DFT results

r²SCAN+rVV10 gives Ca3Cu2O4Br2 (I4/mmm) (at 300 K) a median group speed of heat-carrying modes in the direction of best heat conduction of 2.3 km/s and a median lifetime of phonons carrying heat along the best-conducting direction of 3.0 ps.
r²SCAN+rVV10 gives HfTeSe (#12) (temperature: 600 K) a median group speed of heat-carrying modes in the direction of best heat conduction of 1.6 km/s and a median lifetime of phonons carrying heat along the best-conducting direction of 9.4 ps.
DFT-r2SCAN predicts that K2Cu2ThS4 (#12) (temperature: 300 K) has a median group velocity of heat-carrying phonons along the direction of lowest thermal conductivity of 1.6 km/s and a median phonon scattering time for heat-carrying modes in the direction of poorest heat conduction of 13 ps.
r²SCAN+rVV10 predicts that TaS4 (C2/c) (at 600 K) has a median group velocity of heat-carrying phonons along the direction of lowest thermal conductivity of 1.0 km/s and a median phonon scattering time for heat-carrying modes in the direction of poorest heat conduction of 11 ps.
DFT-r2SCAN predicts that RbLiHfS3 (Cmcm) (at 300 K) has a median group speed of heat-carrying modes in the direction of best heat conduction of 2.0 km/s and a median lifetime of phonons carrying heat along the best-conducting direction of 8.7 ps.
DFT-r2SCAN predicts that orthorhombic Nd2TiO5 (temperature: 300 K) has a median group velocity of heat-carrying phonons along the direction of lowest thermal conductivity of 2.5 km/s and a median phonon scattering time for heat-carrying modes in the direction of poorest heat conduction of 26 ps.
DFT-r2SCAN predicts that Ca2PdO4 (#55) (temperature: 600 K) has a median group velocity of heat-carrying phonons along the direction of lowest thermal conductivity of 2.3 km/s and a median phonon scattering time for heat-carrying modes in the direction of poorest heat conduction of 2.8 ps.
DFT-r2SCAN gives CuTaO3 (C2/m) (at 600 K) a median group speed of heat-carrying modes in the direction of best heat conduction of 2.1 km/s and a median lifetime of phonons carrying heat along the best-conducting direction of 9.4 ps.